First-principles data

La3Pt2Ge4 in C2/m, (010) surface, 6.5 Å film | GGA-PBEsol | E_surf: 1.28 J m⁻²
antifluorite lithia, (110) slab, 11.3 Å film | GGA-PBEsol | E_surf: 1.02 J m⁻²
RhPt in P4/nmm, #129, (001) slab, 7.7 Å film | r²SCAN | E_surf: 1.80 J m⁻²
BaMg2Ga6 in Immm, #71, (100) slab, 8.6 Å film | AM05 (remark: doubtful: it includes the strain energy of another functional's geometry) | E_surf: 0.82 J m⁻²
MgAg2Cu in I4/mmm, #139, (100) slab, 4.0 Å film | PET-MAD-S 1.6 (machine-learned potential) | E_surf: 1.06 J m⁻²
CaCoMnGe2 in I-4m2, #119, (100) slab, 3.9 Å film | PET-OMat-S (machine-learned potential) | E_surf: 1.16 J m⁻²
Nb3W in R-3m, (0001) surface, 5.6 Å film | HISS (remark: doubtful: it includes the strain energy of another functional's geometry) | E_surf: 3.06 J m⁻²
Ta4Ru3Al in P4/mmm, #123, (110) slab, 10.6 Å film | r²SCAN | E_surf: 2.12 J m⁻²